DFT results

- GeO [Pca21, no. 29]: r²SCAN NLO coefficient d_powder 3.40 pm/V, largest nonlinear optical coefficient d with fundamental and second harmonic polarised in the same direction 7.20 pm/V, Miller's delta 0.048 pm/V
- K3NpO4(OH)2·2H2O [P21/c, no. 14]: r²SCAN optical permittivity ε_opt 2.68, ε_ion 3.77, refraction index 1.64, birefringence Δn 0.050, sub-gap reflectivity R 0.059, αe 18.8 Å³ per formula unit
- NaAlSi [P4/nmm, no. 129]: r²SCAN + SOC (remark: The undoped crystal's own electrons and holes change the coefficient by 10 μV/K or more up to 10²¹ per cm³ at 300 K, up to 10²¹ at 600 K and up to 10²¹ at 900 K, and the second set's often at heavier doping and lower temperature too. Those values hang on the overlap, and on giving electrons and holes the same relaxation time. r2SCAN can close a real gap. HSE06 gives these bands no gap) intrinsic S at room temperature (DOS scattering model) -40 uV/K, intrinsic S at T = 600 K (DOS scattering model) -55 uV/K, intrinsic S at T = 900 K (DOS scattering model) -42 uV/K
- Zn2InPN4 [Pmn21, no. 31]: r²SCAN frequency of the highest polar LO mode 959 cm-1